compound, space group, system, functional, theoretical direct band gap [eV]
rhombohedral Zn4BeS3Te2(11-20), R3m, 7.9 Å film, HSE12s, 2.855